{"formula": "(001)-oriented BiIn2Ca surface", "sg": "P4/nmm", "xc": "r2SCAN+rVV10", "γ_surf [J m⁻²]": 0.3}
{"formula": "GaAl3", "sg": "Pm-3m", "case": "(111) surface", "xc": "r2SCAN+rVV10", "γ_surf [J m⁻²]": 0.9}
{"formula": "BeSiAsP", "sg": "I212121", "case": "(103) surface", "xc": "DFT (r2SCAN)", "γ_surf [J m⁻²]": 1.2}
{"formula": "(201)-oriented FeSi-type osmium monosilicide surface", "sg": "P2_13", "xc": "DFT (r2SCAN)", "γ_surf [J m⁻²]": 2.4}
{"formula": "(11-26)-oriented HgMg4Se5 surface", "sg": "R3m", "xc": "DFT (r2SCAN)", "remark": "may be polar", "γ_surf [J m⁻²]": 0.6}
{"formula": "(010)-oriented Ga2BaSiS6 surface", "sg": "P1", "xc": "DFT (r2SCAN)", "γ_surf [J m⁻²]": 0.4}
{"formula": "(110)-oriented La3AsS6 surface", "sg": "Cmc2_1", "xc": "r2SCAN+rVV10", "γ_surf [J m⁻²]": 0.6}
{"formula": "(102)-oriented Zn2GeSiN4 surface", "sg": "P2_1", "xc": "DFT (r2SCAN)", "γ_surf [J m⁻²]": 2.0}